Crystal, Case, Functional, Remark, "O 1s binding energy shift in the initial-state approximation, relative to the O mean in the pristine film [eV]", "Initial-state contribution to the O 1s binding energy shift, referenced to the same atom with no defect present [eV]"
amorphous InGaZnO₄ (a-InGaZnO₄), "O atom (bonded to 1 In, 1 Ga and 2 Zn; 2.68 Å from the defect) at interstitial H (charge -1; as H on metal; nearest metals Ga at 1.7 Å, Zn at 1.7 Å, Zn at 2.8 Å, Ga at 3.1 Å and Zn at 3.2 Å)", r2SCAN meta-GGA, "not checked against measurements; a learned potential made the glass; usually not the lowest form at this charge; without the cell's charged background, about 0.2 eV higher per unit of positive charge; with the core hole its sign may differ", -0.20, -0.14